DFT results

Formula	Case	Theory	Remark	Energy of the transition state less that on the clean surface, both relative to the gas [eV]
the reaction N2H4* → NH2NH* + H* on Ru(0001) precovered with 1.3 cod per nm²	1.59 nm² cell, cod: 1,5-cyclooctadiene	r²SCAN+rVV10//rev-vdW-DF2	the same calculation in rev-vdW-DF2 missed its lab check on clean surfaces' barriers; the clean surface's cell may differ in width	0.38
H2* dissociation to 2 H* on Mo(321) pre-covered with 10.8 O atoms/nm²	1.11 nm² cell	optB88-vdW//rev-vdW-DF2	the same calculation in rev-vdW-DF2 missed its lab check on clean surfaces' barriers; the clean surface's value is doubtful	0.08
reaction Rh(MeCp)(chd)* + O* → Rh(MeCp)* + cyclo[CH(O)CHCH2CH2CHCH]* on Rh(211) precovered with 7.9 O per nm²	1.78 nm² cell, chd: 1,3-cyclohexadiene	RPBE//rev-vdW-DF2	the layer rearranges into a higher form than its reference, and a lower one may exist; the barrier may be too low, as DFT didn't follow the whole path; an earlier saddle may be higher; it binds differently on the clean surface; the clean surface's cell may differ in width	2.54